Simulation summary

r²SCAN+rVV10 predicts that amorphous Al53Si40B7 oxynitride with 13% N (remark: a learned potential made the glass) has a material density of 2.811 g cm⁻³, a Young's modulus of 122 GPa, a mean number of nearest neighbours around a cation of 4.16, an avg. bond length of 1.729 Å and a ΔEf of -2.77 eV/atom.
r²SCAN+rVV10 predicts that amorphous Hf16.7Zr10.5Ba9.1O63.6 (remark: a learned potential made the glass) has a material density of 6.894 g cm⁻³, a Young's modulus of 91.0 GPa, a mean number of nearest neighbours around a cation of 6.40, an avg. bond length of 2.302 Å and a ΔEf of -3.61 eV/atom.
r²SCAN+rVV10 gives amorphous Pb50Bi31Si19 oxide (remark: a learned potential made the glass) a material density of 7.451 g cm⁻³, a Young's modulus of 34.8 GPa, a mean number of nearest neighbours around a cation of 4.40, an avg. bond length of 2.204 Å and a ΔEf of -1.68 eV/atom.
r²SCAN+rVV10 predicts that amorphous Al32.1La6.3Si3.8O42.7N15 (remark: a learned potential made the glass) has a material density of 3.751 g cm⁻³, a Young's modulus of 147 GPa, a mean number of nearest neighbours around a cation of 4.65, an avg. bond length of 1.976 Å and a ΔEf of -2.75 eV/atom.